DFT-LDA gives V2MoS2Se4 in P3m1, No. 156 (remark: doubtful) an enthalpy of formation of -0.84 eV/atom.

DFT (PBEsol) gives Ag3TaSeTe3 in R3m, No. 160 a bulk elastic modulus of 56 GPa.